Computed values

dried a-SiO2 slab with a free OH coverage of 1.4 nm⁻² and strained Si exposed at the surface, O atom (bonded to H and C; accepting an H bond from O, donating an H bond to O) of intact adsorbed acetylacetone (enol), θ = 0.69 nm⁻² | r2SCAN+rVV10 (remark: one small patch, and a learned potential made the glass; the surface is metastable, as it has a lower form; at best metastable, as a reacted form is lower) | d_O-H 1.04 Å | d_O-C 1.30 Å | H-bond distance as acceptor, measured to the H on the donor O 2.04 Å | H···O distance of the donated hydrogen bond 1.47 Å | z coordinate relative to the highest non-hydrogen atom of the slab without adsorbate -0.9 Å
hydroxylated monoclinic HfO2(-111), with 2.3 terminal OH and 2.3 bridging OH per nm², surface O atom (bonded to H and Hf, and to Si of the adsorbate; 0.3 Å above the adsorbate-free surface's top heavy atom) beside intact adsorbed SiCl4, coverage 0.76 per nm² | r2SCAN+rVV10 (remark: at best metastable, as a reacted form is lower) | d_O-H 0.98 Å | d_O-Hf 2.32 Å | distance from surface O to the bonded Si atom of the adsorbate 1.70 Å
amorphous Al2O3 with 7.2 OH groups/nm², surface O atom (bonded to H and Al, and to Hf of the adsorbate; 0.5 Å below the adsorbate-free surface's top heavy atom) beside reacted Hf(NEtMe)4 (turned into C12H33HfN4 (with H from the slab, on O)), θ = 0.45 nm⁻² | r2SCAN+rVV10 (remark: one small patch, and a learned potential made the glass; the surface is metastable, as it has a lower form; other products may be lower) | d_O-H 0.97 Å | d_O-Al 1.92 Å | distance from surface O to the bonded Hf atom of the adsorbate 2.18 Å